DFT results

r2SCAN+rVV10 gives the silver indium selenide AgInSe (P4/nmm, no. 129) a density of 6.85 g/cm³, an energy above competing phases of 244 meV/atom and a cohesive energy of 3.03 eV/atom.